Simulation summary

r2SCAN meta-GGA gives O7P2Ti [P21, No. 4] an electric field gradient (EFG) Vzz at titanium nuclei of -0.79 ×10²¹ V/m², a Ti quadrupolar asymmetry parameter ηQ of 0.30, a Ti NQCC (absolute value) of 4.73 MHz and a maximum titanium nuclear quadrupole resonance (NQR) frequency of 1.00 MHz.
r2SCAN+rVV10 gives CH6Br3HgP [P1] a theoretical direct band gap of 2.74 eV and a theoretical band gap including spin-orbit coupling of 2.69 eV.
HSE06 hybrid DFT predicts that I6PuSc [C2/m, No. 12] has a theoretical Eg of 2.37 eV.
r2SCAN meta-GGA gives FePd4Pt3 [Pmmn] a theoretical Eg of 0.00 eV.
r2SCAN meta-GGA predicts that Hf3Ga3Al [Cmcm] has an unscreened Drude plasma energy of 3.59 eV, a minimum principal-axis bare plasma energy ħω_p,min of 3.45 eV, a lowest volume plasmon energy Ep of 16.59 eV, an opaque-surface solar absorptance α_sol of 48 %, a VLT (10 nm film) of 28 % and a hyperbolic spectral bandwidth Δ(ħω) of 0.00 eV.
r2SCAN + spin-orbit coupling gives C14H20O2 [P-1, No. 2] a VB spin splitting of 0.00 meV, a VB spin-splitting coefficient α of 0.00 eV Å, an energy separation of the spin-split conduction bands of 0.00 meV and a spin-splitting parameter α of the conduction band of 0.00 eV Å.
r2SCAN meta-GGA gives Ti6NiRh5 [Immm] a bare plasma frequency ωpl of 3.79 eV, a Fermi-surface rms average of vF of 2.70 ×10⁵ m/s, a ρ0λ product of 10.8 ×10⁻¹⁶ Ω m², a smallest principal plasma frequency of 3.20 eV, a largest intraband plasma frequency of 4.73 eV and a ρλ product along the best axis of 6.92 ×10⁻¹⁶ Ω m².
r2SCAN meta-GGA predicts that Au8CuMg2 [Immm, No. 71] has an electric field gradient (EFG) Vzz at magnesium nuclei of -1.21 ×10²¹ V/m², a Mg quadrupolar asymmetry parameter ηQ of 0.26, a Mg NQCC (absolute value) of 5.83 MHz, a maximum magnesium nuclear quadrupole resonance (NQR) frequency of 1.73 MHz, an electric field gradient (EFG) Vzz at copper nuclei of 1.00 ×10²¹ V/m² and a Cu quadrupolar asymmetry parameter ηQ of 0.12.
r2SCAN meta-GGA gives Ba2GePd6Sb [C2/m, No. 12] an avg. Bader charge (Ba) of 1.35 e, an avg. Bader charge (Pd) of -0.48 e, an avg. Bader charge (Ge) of 0.20 e and an avg. Bader charge (Sb) of -0.04 e.
r2SCAN+rVV10 gives Sb(SeO3)2 [R3] an Im ε_inter at ħω = 3 eV of 3.1 and an Im ε_inter at ħω = 5 eV of 2.5.
r2SCAN meta-GGA gives Mo3Nb2Ti3 [Immm, No. 71] a reflectance at 450 nm of 56 %, a reflectance at 550 nm of 60 %, a reflectance at 633 nm of 61 % and a reflectance at 650 nm of 61 %.
r2SCAN meta-GGA gives ordered Mg0.5Zn1.5Al [C2/c, No. 15] a ΔEf of 0.03 eV/atom.
r2SCAN meta-GGA predicts that AuLa4Pd3 [Pmm2, No. 25] (remark: metallic, and in good metals electrons carry most of the heat) has a bulk-to-shear modulus ratio of 4.28, a compressional wave velocity of 3.29 km/s, a transverse elastic wave velocity vt of 1.39 km/s, an average sound velocity of 1.57 km/s, a Debye characteristic temperature of 157 K and a minimum lattice contribution to the thermal conductivity of 0.38 W m-1 K-1.
r2SCAN meta-GGA predicts that RhRu2V [P4/mmm, No. 123] has a reflectance at 450 nm of 74 %, a reflectance at 550 nm of 73 %, a reflectance at 633 nm of 70 % and a reflectance at 650 nm of 69 %.
r2SCAN+U+rVV10 gives I8Mn2NaTl [P-3, No. 147] a density of electronic states at εF of 0.44 per eV per atom.
r2SCAN meta-GGA gives NiRu2Ta3 [Cmmm, No. 65] a ΔEf of -0.30 eV/atom.